MgHg4Te5 (I-4m2); r2SCAN+rVV10; theoretical density: 7.06 g cm⁻³; energy relative to the most stable decomposition products: 7 meV per atom; cohesive energy of the solid: 2.06 eV/atom
beta-Rb₂C₂O₄; r2SCAN+rVV10; theoretical density: 3.44 g cm⁻³; energy relative to the most stable decomposition products: 30 meV per atom; cohesive energy of the solid: 5.24 eV/atom
Zr₅TiN₆ (Cmcm, No. 63); DFT (r2SCAN); theoretical density: 6.95 g cm⁻³; energy relative to the most stable decomposition products: 46 meV per atom; cohesive energy of the solid: 7.06 eV/atom; density of states at the Fermi level: 0.10 per eV per atom
Ruddlesden–Popper NaNdTiO₄ (P4̄2₁m, No. 113); DFT (r2SCAN); theoretical density: 5.13 g cm⁻³; energy relative to the most stable decomposition products: -2 meV per atom
ordered ZnSiSb₀.₅As₁.₅ (C2, No. 5); DFT (r2SCAN); theoretical density: 4.84 g cm⁻³; energy relative to the most stable decomposition products: 32 meV per atom; cohesive energy of the solid: 3.12 eV/atom
Bi24RhSb7Se48 (Cm); r2SCAN+rVV10; theoretical density: 6.96 g cm⁻³; energy relative to the most stable decomposition products: 46 meV per atom; cohesive energy of the solid: 3.07 eV/atom
TiSn4O10 (P-1); DFT (r2SCAN); theoretical density: 6.43 g cm⁻³; energy relative to the most stable decomposition products: 21 meV per atom; cohesive energy of the solid: 5.21 eV/atom
Ru₂FeSi (Fm3̄m, No. 225); DFT (r2SCAN); theoretical density: 9.39 g cm⁻³; energy relative to the most stable decomposition products: -76 meV per atom; cohesive energy of the solid: 5.93 eV/atom; density of states at the Fermi level: 0.52 per eV per atom
V₄₀Si₂₄O (C2/m, No. 12), non-spin-polarized; DFT (r2SCAN); theoretical density: 5.48 g cm⁻³; cohesive energy of the solid: 5.26 eV/atom; density of states at the Fermi level: 0.533 per eV per atom
Pt₆CuSn (Fm3̄m, No. 225); MS2; theoretical density: 18.57 g cm⁻³; density of states at the Fermi level: 0.84 per eV per atom
TmAuAl₂ (Cmcm, No. 63); DFT (r2SCAN); theoretical density: 9.27 g cm⁻³; energy relative to the most stable decomposition products: 11 meV per atom; density of states at the Fermi level: 0.25 per eV per atom
Sr₃MgZr₄(AsO₄)₈ (Cm, No. 8), non-spin-polarized; r2SCANh; theoretical density: 4.21 g cm⁻³
Hg₂₄Zn₇RuSe₃₂ (Fmm2, No. 42); r2SCAN+rVV10; theoretical density: 7.54 g cm⁻³; energy relative to the most stable decomposition products: 62 meV per atom; cohesive energy of the solid: 2.25 eV/atom; density of states at the Fermi level: 0.07 per eV per atom
LiMg₃Zn (Cmcm, No. 63); DFT (r2SCAN); theoretical density: 2.57 g cm⁻³; energy relative to the most stable decomposition products: 13 meV per atom; cohesive energy of the solid: 1.74 eV/atom; density of states at the Fermi level: 0.23 per eV per atom
hexagonal Al₄SiC₄; r2SCAN+rVV10; theoretical density: 3.05 g cm⁻³; energy relative to the most stable decomposition products: 51 meV per atom; cohesive energy of the solid: 5.83 eV/atom; vs experiment: density = 3.03 g/cm³ (hexagonal)
Na5YO4 (Pbca); DFT (r2SCAN); theoretical density: 2.83 g cm⁻³; energy relative to the most stable decomposition products: 60 meV per atom; cohesive energy of the solid: 4.06 eV/atom
Y₄ZrN₅ (I4/m, No. 87); DFT (LDA); theoretical density: 6.42 g cm⁻³; energy relative to the most stable decomposition products: 8 meV per atom; density of states at the Fermi level: 0.14 per eV per atom
ordered Mg₀.₅Cd₀.₂₅Zn₀.₂₅S (Pmn2₁, No. 31); DFT (r2SCAN); theoretical density: 3.27 g cm⁻³; energy relative to the most stable decomposition products: 18 meV per atom; cohesive energy of the solid: 3.49 eV/atom
Ag2CuPTe4 (I-4); r2SCAN+rVV10; theoretical density: 6.04 g cm⁻³; energy relative to the most stable decomposition products: 88 meV per atom; cohesive energy of the solid: 2.99 eV/atom; density of states at the Fermi level: 0.01 per eV per atom
CaSnSe₂ (R3̄m, No. 166); DFT (r2SCAN); theoretical density: 4.85 g cm⁻³; energy relative to the most stable decomposition products: 70 meV per atom; cohesive energy of the solid: 3.92 eV/atom
HfNb₃C₄ (Cmmm, No. 65); DFT (r2SCAN); theoretical density: 9.10 g cm⁻³; energy relative to the most stable decomposition products: 2 meV per atom; cohesive energy of the solid: 7.77 eV/atom; density of states at the Fermi level: 0.35 per eV per atom
Hf(CN₂)₂ (Pbcn, No. 60); DFT (r2SCAN); theoretical density: 3.80 g cm⁻³; energy relative to the most stable decomposition products: 25 meV per atom; cohesive energy of the solid: 6.45 eV/atom
ordered Hg₀.₂₅Cd₀.₇₅Te (I4̄2m, No. 121); r2SCAN+rVV10; theoretical density: 6.27 g cm⁻³; energy relative to the most stable decomposition products: 3 meV per atom; cohesive energy of the solid: 2.25 eV/atom
Ba₄PtO₆ (R3̄c, No. 167); DFT (r2SCAN); theoretical density: 7.25 g cm⁻³; energy relative to the most stable decomposition products: -27 meV per atom; cohesive energy of the solid: 5.17 eV/atom